First-principles data

murdochite-type Ni6MnO8 (Fm-3m, #225); r2SCAN+U; vibrational free energy (50 K): 66 meV/atom; vibrational free energy (100 K): 65 meV/atom; vibrational free energy (200 K): 58 meV/atom; vibrational free energy (298 K): 43 meV/atom; vibrational free energy (600 K): -37 meV/atom; vibrational free energy (1000 K): -199 meV/atom
ordered ZnTe0.5Se0.5 (P-4m2, #115), hole carriers; HSE06+SOC; highest power factor over relaxation time (with a coefficient of at least 100 microvolt per K, 300 K): 5.0 ×10¹⁰ W/(m K² s)